Computed values

compound  system  functional  remark  result
amorphous InGaZnO4  O atom (neighbours Ga at 1.86 Å (which has 4 O), Ga at 1.88 Å (4 O), In at 2.20 Å (5 O); 2.41 Å from the defect) at an O vacancy (charge +2; the missing O was bonded to 2 Ga and 1 Zn; nearest metals Ga at 1.6 Å, Zn at 1.9 Å, Zn at 2.5 Å, Ga at 2.8 Å and Zn at 3.1 Å)  LAK on r²SCAN geometries  such values missed their lab check; a learned potential made the glass; includes a lasting rearrangement of the glass  quadrupole coupling C_Q of ¹⁷O 5.65 MHz; field-gradient asymmetry η 0.26
amorphous phase of In-Ga-Zn-O with 2:1:3 cation stoichiometry  O atom (bonded to 1 In and 3 Zn; 3.18 Å from the defect) at an O vacancy (charge 0; the missing O was bonded to 1 In, 1 Ga and 2 Zn; nearest metals Ga at 1.7 Å, In at 1.9 Å, Zn at 2.0 Å, Zn at 2.6 Å and Ga at 2.8 Å)  HSE06 on r²SCAN geometries  such values missed their lab check; a learned potential made the glass; it may ionize in a larger cell  quadrupole coupling C_Q of ¹⁷O 2.95 MHz
amorphous In2O3  O atom (bonded to 3 In; 2.89 Å from the defect) at interstitial H (charge -1; as H on metal; nearest metals In at 1.8 Å, In at 1.9 Å, In at 2.8 Å, In at 2.9 Å and In at 3.5 Å)  r2SCAN  such values missed their lab check; a learned potential made the glass; usually not the lowest form at this charge; the sign means little, as η is near 1  quadrupole coupling C_Q of ¹⁷O 4.09 MHz; field-gradient asymmetry η 0.98
amorphous phase of In-Ga-Zn-O with 3:1:2 cation stoichiometry  O atom (bonded to 2 In and 1 Zn at 1.89 to 2.12 Å), pristine structure from quench run 2  LAK on r²SCAN geometries  such values missed their lab check; a learned potential made the glass  quadrupole coupling C_Q of ¹⁷O 3.67 MHz
amorphous In-Ga-Zn oxide (In:Ga:Zn = 2:1:1)  O atom (bonded to 1 In, 1 Ga and 1 Zn at 1.82 to 2.18 Å), defect-free, quenched sample 3  HSE06 on r²SCAN geometries  such values missed their lab check; a learned potential made the glass; the sign means little, as η is near 1  quadrupole coupling C_Q of ¹⁷O -3.78 MHz
amorphous In-Zn mixed oxide with a molar In-to-Zn ratio of 1:1  O atom (bonded to 2 In and 3 Zn; 3.18 Å from the defect) at an O vacancy holding one H (charge -1; as H on metal; the missing O was bonded to 2 In and 1 Zn; nearest metals In at 1.6 Å, In at 1.8 Å, Zn at 2.3 Å, In at 3.2 Å and In at 3.3 Å)  LAK on r²SCAN geometries  such values missed their lab check; a learned potential made the glass; the structure isn't a minimum in HSE06; it may ionize in a larger cell; metals trap two of the electrons, and in HSE06 such forms are almost never as stable as charge +1  quadrupole coupling C_Q of ¹⁷O -1.87 MHz
amorphous In-Ga-Zn oxide (In:Ga:Zn = 2:1:2)  O atom (bonded to 2 Ga and 1 Zn at 1.81 to 1.93 Å), defect-free, quenched sample 3  r²SCAN with semicore states  such values missed their lab check; a learned potential made the glass  quadrupole coupling C_Q of ¹⁷O 4.39 MHz
amorphous phase of In-Ga-Zn-O with 2:2:1 cation stoichiometry  O atom (bonded to 1 In and 2 Ga at 1.88 to 2.14 Å), pristine structure from quench run 6  HSE06 on r²SCAN geometries  such values missed their lab check; a learned potential made the glass  quadrupole coupling C_Q of ¹⁷O 6.46 MHz
amorphous phase of In-Ga-Zn-O with 1:3:6 cation stoichiometry  O atom (bonded to 1 Ga and 3 Zn; 2.75 Å from the defect) at interstitial H (charge -1; as a hydroxyl; nearest metals Ga at 2.4 Å, Zn at 2.5 Å, Zn at 2.6 Å, Zn at 2.7 Å and Ga at 2.9 Å)  LAK on r²SCAN geometries  such values missed their lab check; a learned potential made the glass; metals trap two of the electrons, and in HSE06 such forms are almost never as stable as charge +1; includes a lasting rearrangement of the glass  quadrupole coupling C_Q of ¹⁷O -3.05 MHz
amorphous phase of In-Ga-Zn-O with 3:2:1 cation stoichiometry  O atom (bonded to 2 In and 1 Ga; 3.26 Å from the defect) at an O vacancy holding one H (charge +1; as H on metal; the missing O was bonded to 3 In and 1 Ga; nearest metals In at 1.9 Å, In at 2.2 Å, In at 2.6 Å, Ga at 2.7 Å and In at 3.8 Å)  r2SCAN  such values missed their lab check; a learned potential made the glass  quadrupole coupling C_Q of ¹⁷O 6.15 MHz; field-gradient asymmetry η 0.63
amorphous In-Zn mixed oxide with a molar In-to-Zn ratio of 1:3  O atom (bonded to 4 In at 2.18 to 2.25 Å), pristine structure from quench run 3  LAK on r²SCAN geometries  such values missed their lab check; a learned potential made the glass  quadrupole coupling C_Q of ¹⁷O -2.02 MHz
amorphous phase of In-Ga-Zn-O with 1:1:2 cation stoichiometry  O atom (of a hydroxyl; neighbours Zn at 1.99 Å (which has 4 O), Zn at 2.19 Å (5 O), In at 2.28 Å (6 O); H at 0.969 Å; 0.97 Å from the defect) at interstitial H (charge -1; as a hydroxyl; nearest metals Zn at 2.4 Å, Zn at 2.5 Å, In at 2.7 Å, Zn at 2.8 Å and Zn at 3.3 Å)  HSE06 on r²SCAN geometries  such values missed their lab check; a learned potential made the glass; metals trap two of the electrons, and in HSE06 such forms are almost never as stable as charge +1; includes a lasting rearrangement of the glass  quadrupole coupling C_Q of ¹⁷O -6.42 MHz; field-gradient asymmetry η 0.72
amorphous phase of In-Ga-Zn-O with 5:1:3 cation stoichiometry  O atom (bonded to 2 In, 1 Ga and 1 Zn; 3.53 Å from the defect) at an O vacancy (charge +2; the missing O was bonded to 4 In; nearest metals In at 2.1 Å, In at 2.4 Å, In at 2.5 Å, In at 2.6 Å and Zn at 3.7 Å)  LAK on r²SCAN geometries  such values missed their lab check; a learned potential made the glass  quadrupole coupling C_Q of ¹⁷O 2.23 MHz
amorphous phase of In-Ga-Zn-O with 1:3:2 cation stoichiometry  O atom (bonded to 1 In, 1 Ga and 1 Zn at 1.85 to 2.17 Å), pristine structure from quench run 1  r²SCAN with semicore states  such values missed their lab check; a learned potential made the glass  quadrupole coupling C_Q of ¹⁷O 6.10 MHz
amorphous phase of In-Ga-Zn-O with 5:1:6 cation stoichiometry  O atom (bonded to 3 Zn at 1.89 to 1.91 Å), pristine structure from quench run 3  r2SCAN  such values missed their lab check; a learned potential made the glass  quadrupole coupling C_Q of ¹⁷O 3.32 MHz; field-gradient asymmetry η 0.62
amorphous In-Ga mixed oxide with a molar In-to-Ga ratio of 1:5  O atom (bonded to 1 In and 2 Ga; to 2 In and 2 Ga without the defect; 3.30 Å from the defect) at interstitial H (charge +1; as a hydroxyl; nearest metals Ga at 2.4 Å, Ga at 2.6 Å, In at 2.7 Å, Ga at 2.9 Å and Ga at 3.6 Å)  r2SCAN  such values missed their lab check; a learned potential made the glass; the sign means little, as η is near 1  quadrupole coupling C_Q of ¹⁷O -3.51 MHz; field-gradient asymmetry η 0.95
amorphous In-Ga mixed oxide with a molar In-to-Ga ratio of 1:1  O atom (bonded to 3 In and 1 Ga at 1.91 to 2.35 Å), pristine structure from quench run 2  r2SCAN  such values missed their lab check; a learned potential made the glass  quadrupole coupling C_Q of ¹⁷O -3.42 MHz; field-gradient asymmetry η 0.64
amorphous phase of In-Ga-Zn-O with 1:1:4 cation stoichiometry  O atom (bonded to 4 Zn; 3.46 Å from the defect) at an O vacancy (charge +2; the missing O was bonded to 4 Zn; nearest metals Zn at 2.0 Å, Zn at 2.1 Å, Zn at 2.2 Å, Zn at 2.8 Å and Zn at 3.3 Å)  r2SCAN  such values missed their lab check; a learned potential made the glass  quadrupole coupling C_Q of ¹⁷O -2.77 MHz; field-gradient asymmetry η 0.77
amorphous Ga-Zn mixed oxide with a molar Ga-to-Zn ratio of 1:1  O atom (bonded to 4 Zn at 1.92 to 2.21 Å), pristine structure from quench run 2  LAK on r²SCAN geometries  such values missed their lab check; a learned potential made the glass  quadrupole coupling C_Q of ¹⁷O 3.19 MHz
amorphous In-Zn mixed oxide with a molar In-to-Zn ratio of 2:1  O atom (bonded to 1 In and 3 Zn at 1.94 to 2.25 Å), pristine structure from quench run 2  HSE06 on r²SCAN geometries  such values missed their lab check; a learned potential made the glass  quadrupole coupling C_Q of ¹⁷O 1.99 MHz
amorphous phase of In-Ga-Zn-O with 4:2:3 cation stoichiometry  O atom (bonded to 2 In and 1 Zn at 1.95 to 2.06 Å), pristine structure from quench run 3  r2SCAN  such values missed their lab check; a learned potential made the glass  quadrupole coupling C_Q of ¹⁷O 5.25 MHz; field-gradient asymmetry η 0.58
amorphous In-Zn mixed oxide with a molar In-to-Zn ratio of 5:1  O atom (bonded to 4 In; 3.63 Å from the defect) at interstitial H (charge -1; as H on metal; nearest metals In at 2.0 Å, In at 2.0 Å, In at 2.7 Å, In at 3.1 Å and In at 3.2 Å)  HSE06 on r²SCAN geometries  such values missed their lab check; a learned potential made the glass; usually not the lowest form at this charge; includes a lasting rearrangement of the glass  quadrupole coupling C_Q of ¹⁷O -1.52 MHz